Task: estimate the HSE06 on r²SCAN geometries result for a Ga atom (neighbours O at 1.86, 1.88, 1.89 and 1.89 Å; H at 2.06 Å; nearest metal Ga at 3.13 Å; 2.06 Å from the defect) at an O vacancy with one H 3.7 Å away (charge 0; as H on metal; the missing O was bonded to 3 Ga; the metals nearest to the vacant site are Ga at 1.8 Å, Ga at 1.9 Å, In at 2.7 Å, Ga at 2.9 Å and Ga at 3.8 Å) in amorphous indium gallium oxide with an atomic In:Ga ratio of 1:2 (remark: not checked against measurements; a learned potential made the glass; this method's Ga and In couplings were 30 to 70% too small in two measured radicals; the isotropic part lacks core polarization; this form is never the stable one in HSE06).
Answer: a_iso for ⁶⁹Ga 153 MHz, ⁶⁹Ga principal HFCC (smallest in magnitude) 147 MHz, intermediate-magnitude ⁶⁹Ga A-tensor principal component 148 MHz and largest-magnitude principal component of the gallium-69 hyperfine interaction 164 MHz

Task: estimate the r²SCAN result for a Ga atom (neighbours O at 1.84, 1.86 and 1.87 Å; nearest metal Zn at 2.92 Å; 1.92 Å from the defect) with the most spin in its sphere at an O vacancy holding one H (charge 0; as H on metal; the missing O was bonded to 1 In and 2 Ga; nearest metals Ga at 1.7 Å, Ga at 1.9 Å, In at 2.4 Å, Ga at 3.4 Å and Zn at 3.5 Å) in amorphous In-Ga-Zn-O (In:Ga:Zn = 1:4:1) (remark: not checked against measurements; a learned potential made the glass; it may ionize in a larger cell; this method's Ga and In couplings were 30 to 70% too small in two measured radicals; the isotropic part lacks core polarization; this form is never the stable one in HSE06).
Answer: a_iso for ⁶⁹Ga 2972 MHz, ⁶⁹Ga principal HFCC (smallest in magnitude) 2898 MHz, intermediate-magnitude ⁶⁹Ga A-tensor principal component 2899 MHz and largest-magnitude principal component of the gallium-69 hyperfine interaction 3119 MHz